[r2SCAN+rVV10] cubic Co2MnSi(111) deposited on fluorite CaF2(111) (remark: this method failed a lab check: work of separation): work of separation = 1.10 J/m²
[r2SCAN+rVV10] tetragonal MgF2(101) deposited on tetragonal KAgO(110): work of separation = 0.622 J/m², shortest distance across = 2.19 Å, interface dipole = 2.61 eV
[r2SCAN+rVV10] cubic CaSe(100) deposited on hexagonal BeO(10-10): work of separation = 1.27 J/m², shortest distance across = 2.35 Å, interface dipole = -0.534 eV
[r2SCAN+rVV10] cubic NaCl(100) deposited on α-SrBr2(001): work of separation = 0.203 J/m², shortest distance across = 2.89 Å, interface dipole = -1.01 eV
[r2SCAN+rVV10] fluorite CaF2(110) deposited on orthorhombic YAlO3(100), coincidence cell 2: work of separation = 1.32 J/m², shortest distance across = 2.17 Å, interface dipole = -0.903 eV
[r2SCAN+rVV10] TaN(10-11) [P-62m] deposited on orthorhombic CaZrO3(100) (remark: this method failed a lab check: work of separation): work of separation = 2.21 J/m²
[r2SCAN+rVV10] cubic NaCl(100) deposited on orthorhombic InGaN2(010) [wurtzite (10-10)]: work of separation = 0.527 J/m², shortest distance across = 2.46 Å, interface dipole = -0.766 eV
[r2SCAN+rVV10] Fm-3m Pt(111) on P63/mmc Ti(10-10): work of separation = 6.32 J/m², shortest distance across = 2.40 Å, contact potential = 1.85 eV
[r2SCAN+rVV10] cubic SrCl2(110) deposited on fluorite CaF2(110), coincidence cell 2: work of separation = 0.572 J/m², shortest distance across = 2.43 Å, interface dipole = 1.25 eV
[r2SCAN+rVV10] monoclinic HfO2(111) deposited on rhombohedral LaCuO2(01-12): work of separation = 1.47 J/m², shortest distance across = 2.06 Å, interface dipole = 1.68 eV
[r2SCAN+rVV10] F-43m ZnS(100) on P-1 HfZrO4(001) [baddeleyite (001)]: work of separation = 1.37 J/m², shortest distance across = 2.03 Å, interface dipole = 0.199 eV
[r2SCAN+rVV10] P42/mnm SnO2(100) on I41/amd CaCrO4(100): work of separation = 0.397 J/m², shortest distance across = 2.20 Å, interface dipole = 0.866 eV
[r2SCAN+rVV10] bcc Na(111) deposited on hexagonal K3Sb(0001) (remark: this method failed a lab check: work of separation): work of separation = 0.484 J/m²
[r2SCAN+rVV10] cubic CdSe(110) deposited on orthorhombic MgB7(001), coincidence cell 2: work of separation = 1.56 J/m², shortest distance across = 2.06 Å, interface dipole = 0.884 eV
[r2SCAN+rVV10] hexagonal Ru(0001) deposited on hexagonal BeO(11-20), coincidence cell 4 (remark: this method failed a lab check: work of separation): work of separation = 0.925 J/m²
[r2SCAN+rVV10] tetragonal LaOF(100) deposited on cubic ZrO2(110): work of separation = 1.36 J/m², shortest distance across = 2.11 Å, interface dipole = -1.28 eV
[r2SCAN+rVV10] rutile IrO2(110) deposited on cubic Li2Te(110) (remark: this method failed a lab check: work of separation): work of separation = 2.01 J/m²
[r2SCAN+rVV10] cubic CdF2(110) deposited on orthorhombic La3TaO7(001), coincidence cell 2: work of separation = 1.86 J/m², shortest distance across = 2.24 Å, interface dipole = 1.40 eV
[r2SCAN+rVV10] cubic NaF(100) deposited on rhombohedral RbPrSe2(0001), coincidence cell 3: work of separation = 0.158 J/m², shortest distance across = 2.82 Å, interface dipole = 0.296 eV
[r2SCAN+rVV10] tetragonal ZrO2(001) deposited on tetragonal Ba3In2O6(001): work of separation = 1.14 J/m², shortest distance across = 1.90 Å, interface dipole = 2.39 eV
[r2SCAN+rVV10] Fm-3m CaF2(110) on Pnma GdScO3(100): work of separation = 1.25 J/m², shortest distance across = 2.24 Å, interface dipole = -1.57 eV
[r2SCAN+rVV10] rhombohedral RbLuO2(0001) deposited on rhombohedral RbYS2(0001), coincidence cell 2: work of separation = 1.07 J/m², shortest distance across = 2.67 Å, interface dipole = -0.109 eV
[r2SCAN+rVV10] Fm-3m ZrC(100) on P-3m1 Ta2C(10-10): work of separation = 3.55 J/m², shortest distance across = 1.46 Å, contact potential = -1.27 eV
[r2SCAN+rVV10] cubic Ge(110) deposited on hexagonal Si3N4(10-10): work of separation = 2.31 J/m², shortest distance across = 1.91 Å, interface dipole = -0.869 eV